Within transition-state theory on optB88-vdW//r2SCAN+rVV10, the reaction HfCl4 → HfCl3* + Cl* on a-HfO2 (F coverage: 6.7 nm⁻²) (surface cell area 1.19 nm², p = 10 Pa) (remark: r2SCAN+rVV10 missed its lab check on sticking probabilities; a lower path may exist; an unconfirmed saddle; includes a rearrangement of the surface; one patch of a glass that a learned potential made; the saddle may be that of another motion; the slab has a lower form; with estimated vibrations) is found to have an Arrhenius activation energy referenced to the adsorbed state at 250 °C of 0.47 eV, a log10 of the rate constant from the adsorbed state in s⁻¹ at 250 °C of 8.2 and a lg(rf / s⁻¹) per site, reverse reaction excluded, T = 250 °C of 4.1.